Computed values

compound & space group & system & theory & remark & result \\
\hline
monoclinic Pt11In5 & P2/m & neutral vacancy on the Pt sublattice (site 3 of 7), simulation box of 32 atoms & r2SCAN+SOC & - & density of states within about 0.4 eV of the Fermi energy 0.390 states/eV per atom \\
tetragonal TaNi & P4/nmm & - & r²SCAN & - & mean atomic volume 14.3 Å^3/atom \\
TlHgInBr3Cl3 & P1 & - & GGA-PBEsol & - & K_0 15 GPa \\
hexagonal Sc4InN3 & P63/mmc & Ta atom occupying a Sc lattice site (3-fold site), substituted fraction x = 1/24 & r²SCAN & doubtful & substitution energy E_sub 1.46 eV \\